First-principles data

γ-Si3N4 (Fd-3m); PW91; energy relative to the P63/m structure 102.2 meV/atom